Simulation summary

Task: estimate the DD-r2SCAN result for Al-site B neighboring the H interstitial in AlN (aluminium nitride) (lowest formation energy configuration for each q) (remark: not checked against measurements).
Answer: V$_{rel}$ (q = -1, E$_{F}$ = VBM) -1.7 Å³, relaxation volume ΔV$_{rel}$ of the -1 charge state, Fermi energy at the conduction band edge -8.7 Å³, sensitivity of the defect formation energy to biaxial tensile strain in the (001) plane, charge state -1, electron chemical potential at the VBM -94 meV/%, lowest slope of formation energy vs. tensile strain among defect orientations, uniaxial stress along [100], charge -1, Fermi level at the valence band maximum -67 meV/% and maximum strain derivative of the defect formation energy over orientations, uniaxial tension along [100], charge state -1, Fermi level at the VBM 34 meV/%

Q: What does r2SCAN+rVV10 give for wurtzite ZnO with Mg on 25% of the cation sites, with the dopants filling adjacent basal planes in turn (stress-free, Zn36Mg12O48 cell)?
A: The volume/cation is 23.43 Å³, the axial ratio c/a is 1.592 and the ⟨u⟩ is 0.3831.

Task: estimate the CCSD(T)//PBE0-D3(BJ) result for the gas-phase reaction ZnH(SH) → ZnH + SH (remark: not checked against measurements).
Answer: DH_298 (bond dissociation enthalpy) 367.3 kJ mol⁻¹

Task: estimate the r2SCAN-D4//ωB97X-D3(BJ) result for the SiH$_{3}$CHCH$_{2}$SiH$_{3}$ + H⁺ + 2e⁻ channel in the electron ionization of gas-phase (CH$_{2}$SiH$_{3}$)$_{2}$ (parent molecule: 1,4-disilabutane) (remark: not checked against measurements).
Answer: thermochemical threshold E$_{th}$(0 K) 17.40 eV

Task: estimate the r2SCAN+rVV10 result for the reaction Mg-O + HF → Mg-F + H-O of one molecule with one Mg-O bond in amorphous MgSiO3 (at one 2.02 Å bond picked for a low product, with the attacked Mg bonded to 5 O, and the leaving O to 1 Si and 2 Mg at angles of 91° and 137° to the bond) (remark: a learned potential made the glass; a higher saddle may lie on the way).
Answer: computed transition-state band gap at Γ 4.26 eV

Task: estimate the a collision-limit estimate on PBE0-D3(BJ) result for the gas-phase reaction Hf(nBu)Cl3 → HfCl3 + nBu (remark: not checked against measurements).
Answer: log10 of the upper-bound first-order rate constant (s⁻¹) in the high-pressure limit at 200 °C -13.4, log10 of the upper-bound first-order rate constant (s⁻¹) in the high-pressure limit at 300 °C -7.6 and log10 of the upper-bound first-order rate constant (s⁻¹) in the high-pressure limit at 400 °C -3.6

Q: What does PBEsol give for CsCl-type LiAg (Pm-3m) (r2SCAN structure)?
A: The product of bulk resistivity and electron mean free path, ρ₀λ, for constant mean free path is 9.71 ×10⁻¹⁶ Ω m².

Q: What does LAK on r2SCAN geometries give for an O atom (bonded to 4 Zn; 3.03 Å from the defect) at an O vacancy holding two H (charge +2; as one H on metal and a hydroxyl; the missing O was bonded to 1 In and 3 Zn; nearest metals Zn at 1.9 Å, Zn at 2.0 Å, Zn at 2.4 Å, In at 2.6 Å and Ga at 3.1 Å) in amorphous oxide with a metal composition of In:Ga:Zn = 1:1:4 (remark: such values missed their lab check; a learned potential made the glass)?
A: The NQCC C_Q for ¹⁷O is -1.91 MHz.

Task: estimate the r2SCAN with semicore states result for an O atom (bonded to 4 Zn at 1.87 to 2.40 Å) in amorphous In-Zn-O with In:Zn = 1:3 (pristine structure from quench run 4) (remark: such values missed their lab check; a learned potential made the glass; the sign means little, as η is near 1).
Answer: NQCC C_Q for ¹⁷O -2.64 MHz

Task: estimate the harmonic transition-state theory on optB88-vdW//rev-vdW-DF2 result for the reaction Al(CH3)3* + TiCl4* → Al(CH3)3Cl* + TiCl3* on Al-terminated Al3Ti(110) (remark: the same calculation in rev-vdW-DF2 missed its lab check on barriers; further bonds break past the saddle).
Answer: lg(k$_{f}$/s⁻¹) at 200 °C, site-normalised, unit coverages -0.4, lg(k$_{f}$/s⁻¹) at 300 °C, site-normalised, unit coverages 2.1, lg(k$_{f}$/s⁻¹) at 400 °C, site-normalised, unit coverages 3.9 and log₁₀(k_−1/s⁻¹), reverse step, per site with θ = 1 for each reacting adsorbate, T = 300 °C 5.1

Q: What does r2SCAN+rVV10 give for the reaction S(g) → S(surface) on initially bare Mo(110), after adsorbing 7.2 S per nm² (0.84 nm² cell) (remark: this method missed its lab check)?
A: The mean energy change of the reaction on going from zero to this coverage is -6.25 eV.

Q: What does harmonic transition-state theory on optB88-vdW//rev-vdW-DF2 give for the reaction acac* + CH3CH2OH* → Hacac* + CH3CH2O* on Rh(111) (Hacac: acetylacetone (enol), acac: acetylacetonate) (remark: the same calculation in rev-vdW-DF2 missed its lab check on barriers; a lower minimum lies just before the saddle)?
A: The lg(k$_{f}$/s⁻¹) at 200 °C, site-normalised, unit coverages is 11.5, the lg(k$_{f}$/s⁻¹) at 300 °C, site-normalised, unit coverages is 11.5 and the lg(k$_{f}$/s⁻¹) at 400 °C, site-normalised, unit coverages is 11.5.

Task: estimate the B2GP-PLYP-D3(BJ)//ωB97X-D3(BJ) result for the gas-phase dissociation InF3(thf) → InF3 + THF (thf: tetrahydrofuran) (remark: not checked against measurements).
Answer: dissociation energy at 0 K 1.41 eV

Q: What does optB88-vdW//r2SCAN+rVV10 give for the reaction Hf(NMe2)4 → Hf(NMe2)3* + NMe2* (Hf(NMe2)4 = tetrakis(dimethylamido)hafnium) at a full inhibitor layer of 1,3-dimethylimidazol-2-ylidene (bound by IMe → C5H7N2* + ½ H2; 3.4 per nm²), less one molecule per cell, on bare W(110) slab (cell footprint 1.48 nm²) (remark: not checked against measurements)?
A: The E$_{TS}$ relative to the separated reactants is 1.01 eV, the ΔE‡ (from the adsorbed state) is 2.18 eV, the ΔE$_{TS}$ = E$_{TS}$(with inhibitor) − E$_{TS}$(without inhibitor), best site on each surface is 3.97 eV and the ΔE$_{rxn}$ (separated reactants → adsorbed products) is 0.64 eV.

Task: estimate the DD-RSH-CAM result for interstitial K in α-MoO3 (Pnma).
Answer: d$_{NN}$(K–O) at q = +1 2.24 angstrom and d$_{NN}$(K–O) at q = 0 2.29 angstrom

Q: What does r2SCAN+rVV10 give for a surface Hf atom (bonded to 6 O, and to Cl of the adsorbate; 3.1 Å below the adsorbate-free surface's top heavy atom) beside intact adsorbed SiCl4 on a-HfO$_{2}$ (6.7 OH/nm²) (adsorbed at an areal density of 0.84/nm²) (remark: one small patch, and a learned potential made the glass; at best metastable, as a reacted form is lower)?
A: The shortest Hf–O bond length is 2.05 angstrom, the Hf-O bond length (max) is 2.21 angstrom and the d(Hf–Cl_ads) is 2.67 angstrom.